First-principles data

Within DFT-PBEsol, substitutional magnesium on the silver site (Mg_Ag) in Au3Ag2Sn2 in #12 (1 of 8 replaced) is found to have a substitution energy of -1.01 eV.

Ca substituting for Sn in Ta3Sn in Pm-3n (1 in 8) was studied in PET-OMAD-S (machine-learned potential) (remark: doubtful), where its substitution energy equals 3.46 eV.

Substitutional hydrogen on the nitrogen site (H_N) (site 1 of 7) in Zr3Ti3NbN7 in #8 (1 of 21 replaced) was studied in DFT-PBEsol, where its substitution energy equals 2.38 eV.

Substitutional arsenic on the tellurium site (As_Te) in Na3TeF in #166 (1 of 7 replaced) was studied in DFT (r2SCAN), where its substitution energy equals 2.66 eV.